Formula & System & Functional & Remark & Result \\
\hline
a-HfO$_{2}$ (6.7 OH/nm²) & reaction C4H11O3Si* + H* → Si(nBu)(OH)3 at a full inhibitor layer of butyltrihydroxysilane (bound by Si(nBu)(OH)3 + OH* → SiC4H11O3* + H2O; 4.2 per nm²), in-plane cell area 1.19 nm² & r²SCAN+rVV10 & one patch of a glass that a learned potential made; the reference surface relaxed to a lower form & net Bader charge of the reacting Hf atom at the TS 2.71 e; net Bader charge of the reacting H atom at the TS 0.67 e \\
clean TiN(100) surface & reaction MoCl5 → MoCl4* + Cl* at a full inhibitor layer of phenylphosphonic acid (bound by PhPO3H2 → PC6H6O3* + ½ H2; 4.5 per nm²), surface cell area 1.78 nm², p = 10 Pa & transition-state theory on r²SCAN+rVV10 & not checked against measurements; a product has no bond to the surface, and might desorb; each molecule is taken to wait as the bound ion; from a constrained structure, not a true saddle; the top may be a constrained point on the way into the layer; with estimated vibrations & log10 of the backward rate constant (s⁻¹) at 400 °C 2.6 \\
a-SiO$_{2}$ (4.1 OH/nm²) & HfCl4 adsorbed on a full inhibitor layer of (tert-butyl)(dimethylamino)dimethylsilane (bound by SiMe2(tBu)(NMe2) + H* → SiC6H15* + C2H7N; 2.1 per nm²), surface cell area 1.45 nm², p = 10 Pa & transition-state theory on optB88-vdW//r²SCAN+rVV10 & not checked against measurements; one patch of a glass that a learned potential made; the slab has a lower form; with estimated vibrations & log₁₀ of the equilibrium fractional surface coverage of the undissociated molecule at 250 °C, reactions excluded -5.2 \\
clean Ru(0001) surface & reaction C6H17N2Si* → CH2* + C5H15N2Si* at a full inhibitor layer of bis(dimethylamino)dimethylsilane (bound by SiMe2(NMe2)2 → SiC6H17N2* + ½ H2; 1.9 per nm²), in-plane cell area 1.57 nm² & optB88-vdW//r²SCAN+rVV10 & r2SCAN+rVV10 missed its lab check on layers' densities and losses & E$_{a}$ 0.38 eV \\
bare W(110) & reaction [C4H9S]* + Hf(MeCp)2Me(OMe) → Me* + [C4H9S]Hf(MeCp)2(OMe) (Hf(MeCp)2Me(OMe) = methoxo(methyl)bis(methylcyclopentadienyl)hafnium) at a full inhibitor layer of butanethiol (bound by BuSH → C4H9S* + ½ H2; 6.1 per nm²), 1.48 nm² cell, gas at 10 Pa & transition-state theory on r²SCAN+rVV10 & not checked against measurements; an inhibitor lifts off the surface, over an unknown barrier; from a constrained structure, not a true saddle; the final products' energy is unknown; with estimated vibrations & log₁₀ of the net reaction rate per surface site (s⁻¹) at 150 °C, side reactions ignored -101.4; log₁₀ of the net reaction rate per surface site (s⁻¹) at 250 °C, side reactions ignored -83.0; log₁₀ of the net reaction rate per surface site (s⁻¹) at 350 °C, side reactions ignored -70.5 \\
bare Cu(111) & reaction Ru(EtCp)2 → C14H17Ru* + H* (by C-H scission; Ru(EtCp)2 = bis(ethylcyclopentadienyl)ruthenium) at a full inhibitor layer of 1-hexene (bound by BuCHCH2 → C6H11* + ½ H2; 2.7 per nm²), less one molecule per cell,, 1.48 nm² cell & rev-vdW-DF2//r²SCAN+rVV10 & not checked against measurements & reaction energy from the separated reactants to the adsorbed products -0.50 eV \\